{"formula": "Ta in place of one Mo atom 4.0 Å below the stepped Mo(321) surface", "xc": "rev-vdW-DF2", "Ta height above the topmost atoms of the clean surface [Å]": -4.00, "displacement Δr of Ta from its nominal lattice site [Å]": 0.01, "shortest Ta–Mo distance [Å]": 2.74, "Bader charge on Ta [e]": 0.52, "maximum host-atom displacement Δr_max [Å]": 0.04}
{"formula": "substitutional Ta atom in the top layer of Al(111)", "xc": "rev-vdW-DF2", "Ta height above the topmost atoms of the clean surface [Å]": -0.24, "displacement Δr of Ta from its nominal lattice site [Å]": 0.24, "shortest Ta–Al distance [Å]": 2.72, "Bader charge on Ta [e]": -0.73, "maximum host-atom displacement Δr_max [Å]": 0.07}
{"formula": "Ta in place of one Rh atom 0.7 Å below the stepped Rh(211) surface", "xc": "rev-vdW-DF2", "Ta height above the topmost atoms of the clean surface [Å]": -0.70, "displacement Δr of Ta from its nominal lattice site [Å]": 0.05, "shortest Ta–Rh distance [Å]": 2.60, "Bader charge on Ta [e]": 1.35, "maximum host-atom displacement Δr_max [Å]": 0.05}
{"formula": "single Ta_Ru defect on a site 0.8 Å under the stepped (10-15) surface of Ru", "xc": "rev-vdW-DF2", "Ta height above the topmost atoms of the clean surface [Å]": -0.63, "displacement Δr of Ta from its nominal lattice site [Å]": 0.13, "shortest Ta–Ru distance [Å]": 2.64, "Bader charge on Ta [e]": 1.12, "maximum host-atom displacement Δr_max [Å]": 0.05}